DFT results

* Br1 Ca3 Cl1 I1 P1 (Pmmm, orthorhombic): DFT-PBEsol (remark: doubtful: the cell and its end members may not have kept one structure) energy of mixing from Ca3PClBr2 and Ca3PClI2 in the P4/mmm structure 4.178 meV/atom